{"compound": "BeZn₃Te₄", "space_group": "P4̄3m", "system": "nitrogen at the tellurium position (N(Te))", "method": "HSE06's form, relaxed", "donor ionization energy EC − ED (hybrid DFT, relaxed geometry) [eV]": 3.05, "acceptor ionisation level of the defect measured from the top of the valence band, relaxed and computed with the hybrid functional [eV]": 0.09, "distance of the defect's deepest level from the nearer of the VBM and CBM (hybrid DFT, relaxed geometry) [eV]": 0.09}